Computed values

Compound & Symmetry & Functional & Heat of formation [eV atom⁻¹] \\
\hline
FeBe4Si (iron beryllium silicide) & F-43m & PBE & -0.24 \\
Y2ThS4 & P4/mmm & r2SCAN & -2.23 \\